Simulation summary

crystal	space group	system	experimental value	functional	calculated band gap [eV]
C4Te6	P21/c	at 8 GPa	-	HSE06+D3(BJ)	0.00
In8N4P2SbAs	Cm	-	-	HSE06	0.00
YMnFeSi2	F222	at 6 GPa	-	r2SCAN	0.00
bcc argon	-	-	Ar (fcc, Fm-3m): band gap 14.2 eV	r2SCAN+D3(BJ)	9.56